First-principles data

VAg3Se2S2 [Cmm2, orthorhombic] / r²SCAN+SOC (remark: The undoped crystal's own electrons and holes change the coefficient by 10 μV/K or more up to 10¹⁸ per cm³ at 600 K and up to 10¹⁹ at 900 K, and the second set's often at heavier doping and lower temperature too. Those values hang on the gap, and on giving electrons and holes the same relaxation time. r2SCAN usually makes a gap too narrow. HSE06 gives these bands a gap of 1.57 eV) / undoped conductivity σ divided by scattering time τ at 600 K: 0.0096 ×10¹⁸ per Ω m s / undoped conductivity σ divided by scattering time τ at 900 K: 0.22 ×10¹⁸ per Ω m s
η-Fe2C / r²SCAN / magnetization M: 1.28 μB per atom [experiment: Fe2C (χ, C2/c): saturation moment per atom = 1.17 μB]